DFT results

Compound & Symmetry & Method & K$_0$ [GPa] \\
\hline
Ca4ZrN4 & P-1 & r2SCAN+rVV10 & 95 \\
InNi$_5$ & P6/mmm & r2SCAN meta-GGA & 171 \\